First-principles data

With r²SCAN, we obtain for a nearest-neighbor P_In–Mg_In pair in indium phosphide (InP) (charge 0, C1 symmetry, atom: the defect's Mg, with 4 P as neighbours) (remark: further local modes may be missing) a highest single-atom vibrational wavenumber with all other atoms frozen of 286 cm^-1, a middle principal Einstein frequency of the atom with the rest of the lattice held fixed of 267 cm^-1 and an Einstein wavenumber along the softest principal axis (all other atoms fixed) of 240 cm^-1.
Calculations on a nearest-neighbor O_N–Be_Al pair in aluminum nitride (AlN) (charge 0, Cs symmetry, atom: the defect's Be, with 3 N as neighbours) with r²SCAN yield a highest single-atom vibrational wavenumber with all other atoms frozen of 655 cm^-1, a middle principal Einstein frequency of the atom with the rest of the lattice held fixed of 642 cm^-1 and an Einstein wavenumber along the softest principal axis (all other atoms fixed) of 479 cm^-1.
With r²SCAN, we obtain for a nearest-neighbor V_Al–Si_Al pair in aluminum arsenide (AlAs) (charge 0, Cs symmetry, atom: the defect's Si, with 4 As as neighbours) (remark: the ground state's spin is unsure) a highest single-atom vibrational wavenumber with all other atoms frozen of 361 cm^-1, a middle principal Einstein frequency of the atom with the rest of the lattice held fixed of 329 cm^-1, an Einstein wavenumber along the softest principal axis (all other atoms fixed) of 329 cm^-1 and an Einstein frequency along the stiffest axis (all other atoms fixed, 64-site supercell, single k-point) of 360 cm^-1.
With r²SCAN, we obtain for a nearest-neighbor H_i–Sn_Ge pair in germanium (Ge) (at the measured lattice, charge -1, C3v symmetry, atom: the defect's H, with 1 Ge as neighbours) (remark: the cell may be too small) a highest single-atom vibrational wavenumber with all other atoms frozen of 1419 cm^-1, a middle principal Einstein frequency of the atom with the rest of the lattice held fixed of 726 cm^-1 and an Einstein wavenumber along the softest principal axis (all other atoms fixed) of 726 cm^-1.
Calculations on Be on B's site next to N on B's site in h-BN [P63/mmc] (at the measured lattice, charge +1, Cs symmetry, atom: the defect's N, with 3 N as neighbours) with r²SCAN yield a highest single-atom vibrational wavenumber with all other atoms frozen of 1172 cm^-1, a middle principal Einstein frequency of the atom with the rest of the lattice held fixed of 1058 cm^-1 and an Einstein wavenumber along the softest principal axis (all other atoms fixed) of 612 cm^-1.
Calculations on N on O's site next to N on O's site in cubic Y2O3 [Ia-3] (charge +3, C1 symmetry, atom: one of the defect's two N, with 1 N and 3 Y as neighbours) with r²SCAN yield a highest single-atom vibrational wavenumber with all other atoms frozen of 1332 cm^-1, a middle principal Einstein frequency of the atom with the rest of the lattice held fixed of 348 cm^-1 and an Einstein wavenumber along the softest principal axis (all other atoms fixed) of 159 cm^-1.
With RPBE, we obtain for Cl on Se's site next to a vacancy of Se in 2H-WSe2 [P63/mmc] (2H polytype, at the measured lattice, charge -1, Cs symmetry, atom: the defect's Cl, with 3 W as neighbours) a highest single-atom vibrational wavenumber with all other atoms frozen of 274 cm^-1.
Calculations on a nearest-neighbor Sc_Hf–N_O pair in hafnia (HfO2) [Pca2_1, #29] (charge +1, at a 3-fold site of O, C1 symmetry, atom: the defect's N, with 1 O, 1 Sc and 1 Hf as neighbours) with r²SCAN yield a highest single-atom vibrational wavenumber with all other atoms frozen of 735 cm^-1, a middle principal Einstein frequency of the atom with the rest of the lattice held fixed of 634 cm^-1 and an Einstein wavenumber along the softest principal axis (all other atoms fixed) of 335 cm^-1.
With r²SCAN, we obtain for the point defect O_i in gallium nitride (GaN) (charge -2, C3v symmetry, atom: the defect's O, with 3 Ga and 1 N as neighbours) a highest single-atom vibrational wavenumber with all other atoms frozen of 613 cm^-1, a middle principal Einstein frequency of the atom with the rest of the lattice held fixed of 604 cm^-1 and an Einstein wavenumber along the softest principal axis (all other atoms fixed) of 487 cm^-1.
Calculations on Mg on Al's site next to interstitial H in rhombohedral LaAlO3 [R-3c] (charge 0, C1 symmetry, atom: the defect's H, with 1 O, 1 Mg and 2 La as neighbours) with r²SCAN (remark: may depend on the cell's size and k-points) yield a highest single-atom vibrational wavenumber with all other atoms frozen of 3046 cm^-1, a middle principal Einstein frequency of the atom with the rest of the lattice held fixed of 1270 cm^-1 and an Einstein wavenumber along the softest principal axis (all other atoms fixed) of 1146 cm^-1.
With RPBE at r2SCAN's lattice, we obtain for a nearest-neighbor V_Ga–Si_Ga pair in monoclinic gallium(III) oxide (charge -2, at a 4-fold site of Ga, Ci but nearly C2h symmetry, atom: the defect's Si, with 6 O as neighbours) a highest single-atom vibrational wavenumber with all other atoms frozen of 595 cm^-1.
Calculations on a nearest-neighbor Sr_Zr–C_O pair in monoclinic zirconium dioxide [P2_1/c, #14] (charge -2, at a 4-fold site of O, C1 symmetry, atom: the defect's C, with 1 O, 3 Zr and 1 Sr as neighbours) with r²SCAN (remark: the structure may be metastable in r2SCAN) yield a highest single-atom vibrational wavenumber with all other atoms frozen of 828 cm^-1, a middle principal Einstein frequency of the atom with the rest of the lattice held fixed of 607 cm^-1 and an Einstein wavenumber along the softest principal axis (all other atoms fixed) of 496 cm^-1.
With r²SCAN, we obtain for a nearest-neighbor O_i–Si_La pair in hexagonal lanthana [P-3m1, #164] (charge -1, at a 4-fold site of O, C1 but nearly Cs symmetry, atom: the defect's O, with 1 Si, 3 La and 7 O as neighbours) (remark: the structure may be metastable in r2SCAN) a highest single-atom vibrational wavenumber with all other atoms frozen of 765 cm^-1, a middle principal Einstein frequency of the atom with the rest of the lattice held fixed of 391 cm^-1 and an Einstein wavenumber along the softest principal axis (all other atoms fixed) of 354 cm^-1.
Calculations on a nearest-neighbor F_i–S_O pair in alpha-quartz silica [P3_221, #154] (charge +1, C1 symmetry, atom: the defect's S, with 1 F and 2 Si as neighbours) with r²SCAN yield a highest single-atom vibrational wavenumber with all other atoms frozen of 482 cm^-1, a middle principal Einstein frequency of the atom with the rest of the lattice held fixed of 401 cm^-1 and an Einstein wavenumber along the softest principal axis (all other atoms fixed) of 299 cm^-1.
Calculations on the point defect S_Si in zinc-blende SiGe (an ordered alloy, charge +1, Td symmetry, atom: the defect's S, with 4 Ge as neighbours) with r²SCAN (remark: the cell may be too small) yield a highest single-atom vibrational wavenumber with all other atoms frozen of 198 cm^-1, a middle principal Einstein frequency of the atom with the rest of the lattice held fixed of 197 cm^-1, an Einstein wavenumber along the softest principal axis (all other atoms fixed) of 197 cm^-1 and an Einstein frequency along the stiffest axis (all other atoms fixed, 64-site supercell, single k-point) of 210 cm^-1.
With r²SCAN, we obtain for a nearest-neighbor B_Si–B_C pair in 4H-silicon carbide (4H polytype, charge -1, Cs symmetry, atom: the defect's B nearest to C, with 3 C and 1 B as neighbours) a highest single-atom vibrational wavenumber with all other atoms frozen of 648 cm^-1, a middle principal Einstein frequency of the atom with the rest of the lattice held fixed of 637 cm^-1 and an Einstein wavenumber along the softest principal axis (all other atoms fixed) of 555 cm^-1.
With r²SCAN, we obtain for Be on Ga's site next to interstitial H in zinc-blende GaSb [F-43m] (charge 0, C3v symmetry, atom: the defect's Be, with 1 H and 3 Sb as neighbours) a highest single-atom vibrational wavenumber with all other atoms frozen of 471 cm^-1, a middle principal Einstein frequency of the atom with the rest of the lattice held fixed of 471 cm^-1 and an Einstein wavenumber along the softest principal axis (all other atoms fixed) of 370 cm^-1.
With PBEsol at r2SCAN's lattice, we obtain for a nearest-neighbor N_O–Ga_Al pair in alpha-aluminum oxide (charge +2, C1 symmetry, atom: the defect's N, with 1 O and 3 Al as neighbours) a highest single-atom vibrational wavenumber with all other atoms frozen of 697 cm^-1.
Calculations on a nearest-neighbor Si_Zn–Ag_Zn pair in zinc oxide (ZnO) (charge +2, C1 symmetry, atom: the defect's Si, with 4 O as neighbours) with r²SCAN yield a highest single-atom vibrational wavenumber with all other atoms frozen of 649 cm^-1, a middle principal Einstein frequency of the atom with the rest of the lattice held fixed of 607 cm^-1 and an Einstein wavenumber along the softest principal axis (all other atoms fixed) of 601 cm^-1.
Calculations on a nearest-neighbor V_C–N_C pair in diamond (carbon) (charge +1, C3v symmetry, atom: the defect's N, with 3 C as neighbours) with r²SCAN yield a highest single-atom vibrational wavenumber with all other atoms frozen of 909 cm^-1, a middle principal Einstein frequency of the atom with the rest of the lattice held fixed of 898 cm^-1 and an Einstein wavenumber along the softest principal axis (all other atoms fixed) of 691 cm^-1.
With r²SCAN, we obtain for a nearest-neighbor H_i–La_Zr pair in HZO (HfZrO4) [Pc, #7] (polar orthorhombic phase, Hf and Zr in alternate (001) planes, charge 0, C1 symmetry, atom: the defect's H, with 1 O, 1 Hf, 1 Zr and 1 La as neighbours) a highest single-atom vibrational wavenumber with all other atoms frozen of 3487 cm^-1, a middle principal Einstein frequency of the atom with the rest of the lattice held fixed of 912 cm^-1 and an Einstein wavenumber along the softest principal axis (all other atoms fixed) of 654 cm^-1.
With r²SCAN, we obtain for interstitial H next to interstitial H in alpha-SnO [P4/nmm] (charge +2, C1 symmetry, atom: the defect's H with the shorter distance to its nearest O, with 1 O as neighbours) (remark: the structure may be metastable in r2SCAN) a highest single-atom vibrational wavenumber with all other atoms frozen of 3282 cm^-1, a middle principal Einstein frequency of the atom with the rest of the lattice held fixed of 994 cm^-1 and an Einstein wavenumber along the softest principal axis (all other atoms fixed) of 712 cm^-1.
With r²SCAN, we obtain for the point defect F_Te in cadmium telluride (CdTe) (charge +1, C2v symmetry, atom: the defect's F, with 2 Cd as neighbours) a highest single-atom vibrational wavenumber with all other atoms frozen of 327 cm^-1, a middle principal Einstein frequency of the atom with the rest of the lattice held fixed of 178 cm^-1 and an Einstein wavenumber along the softest principal axis (all other atoms fixed) of 108 cm^-1.